WHfSi2O8 [Imm2]
functional: SevenNet-0+D3(BJ) (machine-learned potential)
volume: 10 Å³ per atom

In2SeS [R3m], +3.38% shear strain between [1-100] and [0001]
functional: PBE+D3(BJ)
energy relative to the unstrained cell: 1.128 meV/atom
shear stress: 0.407 GPa

Cd2V2O7 [Fd-3m]
functional: DFT-PBEsol
remark: without LO-TO splitting
top optical phonon: 814 cm⁻¹

Mg3Zn3W2N8 [Pm], (001) biaxial strain, ε = +1.5%
functional: SevenNet-l3i5 (machine-learned potential)
volume: 13 Å³ per atom